DFT results

[PBEsol on rescaled r2SCAN geometries] copper in Fm-3m, brittle cleavage along a (111) sheet of Mo solutes occupying Cu lattice sites, Mo coverage 4.52 atoms nm⁻² or 1 per 4 primitive 1×1 cells, no net cell charge, cleavage through a 2.06 Å interlayer gap (remark: not checked against measurements; may be of another magnetic state): change in rigid work of separation per Mo atom relative to the pure crystal = 0.25 eV, maximum traction under rigid separation (estimated at the r2SCAN peak-traction opening) = 25.3 GPa, relative shift of the maximum traction from the pure-crystal value, estimated at the opening of maximum traction in r2SCAN = 6.7 %
[PBEsol ΔSCF on r2SCAN+rVV10 geometries] bare α-Al2O3 (0001) substrate, surface Al atom (bonded to 3 O, and to O of the adsorbate; 0.3 Å above the adsorbate-free surface's top heavy atom) beside intact adsorbed MoOCl4, at a coverage of 0.73/nm² (remark: its lab check passed, but had no case like this; partly dissociated, with a bond stretched by over 18%; its calibration, in a metal, may not carry over; a bond of the surface opens): BE(Al 2p3/2) relative to E_vac of the surface prior to adsorption (single-line experimental calibration) = 78.65 eV
[r2SCAN on r2SCAN+rVV10 geometries] bare Si(100) in the p(2×2) buckled-dimer reconstruction, C atom (bonded to H, O and 2 C) of intact adsorbed AlMe2(OiPr), at a coverage of 0.85/nm² (remark: at best metastable, as a reacted form is lower): ground-state q_Bader(C) = 0.44 e
[harmonic transition-state theory on r2SCAN+rVV10//rev-vdW-DF2] elementary step cyclo[C(CHCH)CCCHCH]* + O* -> cyclo[C(CHC)CCCHCH]* + OH* on the Ru(10-15) surface (remark: the same calculation in rev-vdW-DF2 missed its lab check on barriers): log10 of the forward rate constant in s⁻¹ at 200 °C, per site at unit coverages = -2.2, log10 of the forward rate constant in s⁻¹ at 300 °C, per site at unit coverages = 0.5, log10 of the forward rate constant in s⁻¹ at 400 °C, per site at unit coverages = 2.4, log₁₀(k_−1/s⁻¹), reverse step, per site with θ = 1 for each reacting adsorbate, T = 300 °C = 1.9
[LDA] wurtzite Al0.67Sc0.33N alloyed with Y at 2.08% of the cation sites, unstressed, disorder represented by a single Al31Sc16YN48 quasirandom cell (remark: the same calculation in r2SCAN+rVV10 missed its lab check): ε∞ perpendicular to c = 5.44, high-frequency dielectric constant parallel to the c axis = 5.72
[r2SCAN] C in Fd-3m, As on C's site, charge +1: on-site IFC of As (isotropic) = 57.3 eV/Å²
[r2SCAN+rVV10] tetragonal P42/nmc ZrO2 with Ce substituting 6.25% of the cations, εxx = εyy = -2% referred to the polar phase's (111) plane, this phase's own lowest-energy orientation, one SQS realization, Zr30Ce2O64 (remark: this method missed its lab check): film energy relative to the polar orthorhombic phase (Pca2_1) film = -0.9 meV per formula unit
[harmonic transition-state theory on optB88-vdW//rev-vdW-DF2] the reaction TiF4* + SiI3* → TiF3* + SiFI3* on Si-terminated C49-TiSi2(021) (axes a < c < b) (remark: the same calculation in rev-vdW-DF2 missed its lab check on barriers; the surface itself rearranges; an adsorbate has partly split; further bonds break past the saddle): log10 of the forward rate constant in s⁻¹ at 200 °C, per site at unit coverages = 7.6, log10 of the forward rate constant in s⁻¹ at 300 °C, per site at unit coverages = 8.4, log10 of the forward rate constant in s⁻¹ at 400 °C, per site at unit coverages = 8.9
[LAK + Boltzmann transport with a constant mean free path] PtPb2 in I4/mcm, DFT-r2SCAN optimised crystal structure (remark: not checked against measurements): transverse orbital magnetoresistance Δρ/ρ at Bλ = 100 T nm (averaged over three axes) = 3.0 %, transverse orbital magnetoresistance Δρ/ρ at Bλ = 1000 T nm (averaged over three axes) = 73 %, longitudinal orbital MR ratio [ρ(B) − ρ(0)]/ρ(0) at Bℓ = 100 T nm, three-axis mean = 2.0 %, longitudinal orbital MR ratio [ρ(B) − ρ(0)]/ρ(0) at Bℓ = 1000 T nm, three-axis mean = 29 %
[ωB97M-V/SMD//B3LYP-D4] the first intermediate in the aqueous cleavage of the Si-N bond of Si(OH)3-NHSiH3 (a cluster model of silicon nitride) by F⁻, 3 further explicit waters, etchant at 1 mol/L, associative path; at this point: adduct: Si-N WBO (bond to leaving group) = 0.74, charge of the central Si in Knizia's intrinsic atomic orbital scheme = 1.86 e, IAO atomic charge on the departing N atom = -1.19 e, Wiberg bond index (WBI) for the new Si-F bond = 0.46
[r2SCAN] amorphous In-Zn oxide (In:Zn = 1:5), In atom (bonded to 5 O; 3.71 Å from the defect) at an O vacancy holding two H (charge 0; as two H on metals; the missing O was bonded to 3 In; nearest metals In at 2.0 Å, In at 2.3 Å, In at 2.8 Å, Zn at 3.5 Å and Zn at 3.6 Å) (remark: such values missed their lab check, which had only other elements; a learned potential made the glass): ¹¹⁵In C_Q = -198 MHz, quadrupolar asymmetry parameter ηQ = 0.53
[r2SCAN + a Boltzmann size-effect model] Sc3MgRu2 in P4/mmm, single-crystalline, (101) top surface, in-plane current with I ⟂ [010], specularity parameter p = 0 at all surfaces (remark: not checked against measurements; its bulk resistivity comes from a calculation that missed its lab check): 295 K resistivity of a 5 nm-thick film = 21.3 μΩ cm, 295 K resistivity of a 10 nm-thick film = 15.8 μΩ cm, 295 K resistivity of a 20 nm-thick film = 13.0 μΩ cm
[ωB97M-V on a saddle from the learned potential OrbMol-v2] the gas-phase oxygen transfer WO3 + CO → WO2 + CO2 (remark: not checked against measurements; DFT didn't confirm this saddle): ΔEel(separated reactants → TS) for step 2 of 2 on the singlet potential energy surface = 3.1 kJ mol⁻¹
[transition-state theory on optB88-vdW//r2SCAN+rVV10] OCH3-functionalized α-cristobalite SiO2(101) (4.9 groups nm⁻²), reaction BuSH → SBu* + H* (by S-H scission, opening one of the surface's Si-O bonds; BuSH = butanethiol), 1.63 nm² surface unit cell, gas-phase pressure of 10 Pa (remark: r2SCAN+rVV10 missed its lab check on sticking probabilities; with estimated vibrations): log10 of the forward rate constant from the adsorbed state (s⁻¹) at 250 °C = -7.8
[ωB97M-V//ωB97X-D3(BJ)] gas-phase dissociative ionization e⁻ + C2F5CH=CH2 → CH2CHCF2⁺ + CF3 + 2 e⁻, parent molecule: 3,3,4,4,4-pentafluoro-1-butene: thermochemical reaction threshold ΔE(0 K) = 11.25 eV
[r2SCAN-D4/SMD//B3LYP-D4] the aqueous reaction HF + Sc(OH)2(OScF2(H2O))(H2O) → ScF3(H2O) + Sc(OH)3(H2O), undissociated molecules at 1 mol/L in pure water, no explicit solvent (remark: checked against only a few measurements; the continuum hydrates HF too weakly): reaction free energy at 25 °C = -28.2 kJ mol⁻¹
[PBEsol + non-self-consistent spin-orbit coupling on rescaled r2SCAN geometries] rhodium in Fm-3m, freestanding 0.98-nm-diameter nanowire oriented along the [100] direction, temperature 300 K, axial current flow, 21 atoms in the 1D unit cell (remark: not checked against measurements; functionals differ widely on its moments): G_ball (ΔEF = -0.2 eV) = 9.85 G₀, G_ball (ΔEF = -0.1 eV) = 9.99 G₀, G_ball (ΔEF = +0.1 eV) = 8.29 G₀, G_ball (ΔEF = +0.2 eV) = 8.10 G₀
[DD-RSH-CAM] argutite (germanium dioxide), substitutional Ti on the Ge site (remark: a charge may not be stable; this method missed its lab check): max. stable charge state q = 2 e
[RPBE on rescaled r2SCAN geometries] CoSi2 in Fm-3m, free-standing 1.24 nm thick (100) film, 9 atomic layers, both faces Si-terminated, with 7.1 Cl atoms/nm² adsorbed in an ordered layer on the top face (remark: this method missed its lab check on elements' work functions): mean work function φ (upper and lower surfaces) = 5.05 eV
[r2SCAN] amorphous mixed oxide of indium, gallium and zinc in the atomic proportions 1:3:2, In atom (neighbours O at 2.00, 2.05, 2.06 and 2.07 Å; nearest metal Zn at 2.79 Å; 4.63 Å from the defect) at an O vacancy (charge +1; the missing O was bonded to 2 In and 2 Zn; nearest metals In at 2.0 Å, Zn at 2.1 Å, Zn at 2.3 Å, In at 2.8 Å and Zn at 3.2 Å) (remark: not checked against measurements; a learned potential made the glass; this method's Ga and In couplings were 30 to 70% too small in two measured radicals; the isotropic part lacks core polarization; this form is never the stable one in HSE06): isotropic hyperfine parameter a for In-115 = 46.1 MHz, principal hyperfine parameter Aii of ¹¹⁵In (smallest in magnitude) = 44.6 MHz, ¹¹⁵In HFCC (intermediate-magnitude principal component) = 44.8 MHz, strongest principal hyperfine coupling to the indium-115 nucleus = 49.1 MHz
[rev-vdW-DF2] atomic Cl adsorbed on Al-terminated θ-CuAl2(001) precovered with 9.6 Cl per nm², in-plane cell area 1.46 nm² (remark: the surface itself rearranges; an adsorbed state may be short-lived; the layer has a lower arrangement that the search missed; may include a further rebuilding of the surface): net QTAIM charge on the adsorbate = -0.77 e, work function change upon adsorption, ΔΦ = 0.09 eV, ω_max of the adsorbate (harmonic) = 320 cm^-1
[r2SCAN+rVV10//rev-vdW-DF2] reaction MoO(Cp)* → MoO* + (Cp)* on Mo(110) (remark: this method puts whole depositions too far uphill): reaction energy at infinite separation of the adsorbed species = 0.33 eV
[r2SCAN] rock-salt titanium carbide in Fm-3m, H interstitial migration, path: the lowest for long-range travel (remark: not checked against measurements): migration barrier Em = 0.58 eV, volume of migration, defined as +∂Em/∂p = -1.2 Å^3, biaxial strain sensitivity of the activation energy for migration, (001) plane, tension positive = 29 meV/%, strain sensitivity of the diffusion (migration) barrier, ∂Em/∂ε, uniaxial stress along [100], tension positive = 12 meV/%
[HSE06 on r2SCAN geometries] amorphous In-Ga oxide (In:Ga = 1:1), In atom (neighbours O at 2.11, 2.12, 2.24, 2.25, 2.25, 2.41 and 2.52 Å; nearest metal Ga at 3.01 Å; 4.79 Å from the defect) at an O vacancy (charge +1; the missing O was bonded to 3 In and 1 Ga; nearest metals In at 2.1 Å, In at 2.2 Å, In at 2.5 Å, Ga at 3.2 Å and Ga at 3.2 Å) (remark: not checked against measurements; a learned potential made the glass; this method's Ga and In couplings were 30 to 70% too small in two measured radicals; the isotropic part lacks core polarization; this form is never the stable one in HSE06): isotropic hyperfine parameter a for In-115 = 141 MHz, principal hyperfine parameter Aii of ¹¹⁵In (smallest in magnitude) = 138 MHz, ¹¹⁵In HFCC (intermediate-magnitude principal component) = 138 MHz, strongest principal hyperfine coupling to the indium-115 nucleus = 147 MHz
[r2SCAN+rVV10 on rescaled PBEsol geometries] Ni in Fm-3m, adsorbed atomic O on the (111) surface, unreconstructed, with the A step (close-packed, with a square microfacet), on the vicinal (557) surface with terraces 12.0 Å wide, one O per 7.3 Å of step, with O in the terrace's middle, in an hcp hollow, bonded to 3 Ni of the terrace: magnetic moment on the O atom = 0.2 Bohr magnetons
[PBEsol ΔSCF on r2SCAN+rVV10 geometries] pristine RuAl(110), F atom (bonded to Al of the surface) of reacted CF2 (split into CF (on Ru) and F (on Al)), at a coverage of 1.00/nm² (remark: its lab check passed, but had no case like this; other products may be lower): F 1s core-level binding energy relative to EF (calibrated against one experimental peak) = 684.24 eV
[PBEsol] gold cluster (n = 5) on a bare GaN(10-10) substrate, unreacted on the surface (remark: the same calculation in r2SCAN+rVV10 missed its lab check; a larger cell may hold a lower, longer shape; the flat form isn't level): energy of the heaped or upright form less the flat-lying form = -0.49 eV
[PBEsol] Σ5 (110)//(7-10) asymmetric [001] tilt boundary in fcc Al (remark: not checked against measurements): W_sep (work of separation) = 1.76 J m⁻²
[HSE06 + Boltzmann transport with a constant mean free path] Mg3Ir in P63/mmc, DFT-r2SCAN optimised crystal structure (remark: not checked against measurements): transverse orbital magnetoresistance Δρ/ρ at Bλ = 100 T nm (averaged over three axes) = 1.2 %, transverse orbital magnetoresistance Δρ/ρ at Bλ = 1000 T nm (averaged over three axes) = 30 %, longitudinal orbital MR ratio [ρ(B) − ρ(0)]/ρ(0) at Bℓ = 100 T nm, three-axis mean = 0.71 %, longitudinal orbital MR ratio [ρ(B) − ρ(0)]/ρ(0) at Bℓ = 1000 T nm, three-axis mean = 14 %
[r2SCAN + Boltzmann transport with a constant relaxation time] rock-salt yttrium monotelluride in Fm-3m, DFT-r2SCAN optimised crystal structure (remark: this method missed its lab check on Hall coefficients for a constant mean free path; without dispersion, so weakly bound layers or chains may lie too far apart; the lattice has imaginary phonons at 295 K in one or more functionals): low-field Hall coefficient R0 at T = 295 K = -2.85 ×10⁻¹⁰ m³/C
[PBEsol] scandium trialuminide in Pm-3m, vacancies created by randomly removing Sc atoms, Sc-site fraction 23%, overall site fraction 5.8/100: mass per unit volume = 2.90 g cm⁻³, ΔV/V0 vs. the defect-free crystal with equal site count (uncertainty ≥ 0.5 percentage points) = -2.4 %
[HSE06] Al_Ga-H complex near the a-HfO2/a-InGaZnO4 interface, 1.0 Å deep in a-InGaZnO4, measured from interface 1 (remark: one site in one model; not checked against measurements): binding energy versus interstitial H 5.8 Å into amorphous InGaZnO4, positive if bound, p-type limit with EF at the a-InGaZnO4 VBM = 0.49 eV, H dissociation energy to interstitial H 5.8 Å into a-InGaZnO4, EF at mid-gap of a-InGaZnO4 = 0.49 eV, binding energy (positive if bound) relative to interstitial H 5.8 Å into the amorphous InGaZnO4, Fermi level at the CBM of amorphous InGaZnO4 = 0.49 eV